At the r²SCAN+rVV10 on rev-vdW-DF2 geometries level, an ordered monolayer of the carboxylic acid C7H5F9O2 (R-COOH → RCOO* + ½ H2, R = 1H,1H,2H,2H-perfluorohexyl) on clean (110) facet of NiAl (areal density 3.46 nm⁻², 2-molecule supercell) (remark: not checked against measurements) shows a SAM formation energy per molecule vs the unfunctionalized surface and gas-phase precursor (negative if exothermic) of -1.91 eV and a surface work function prior to functionalisation of 4.88 eV.

At the BEEF-vdW on rev-vdW-DF2 geometries level, an ordered monolayer of the alcohol C8H18O (R-OH → RO* + H*, R = octyl, H* on a surface anion) on unpassivated (110) face of rutile-structured TiO₂ (areal density 2.61 nm⁻², 1-molecule supercell) (remark: not checked against measurements; sensitive to the slab's thickness) shows a SAM formation energy per molecule vs the unfunctionalized surface and gas-phase precursor (negative if exothermic) of -1.23 eV.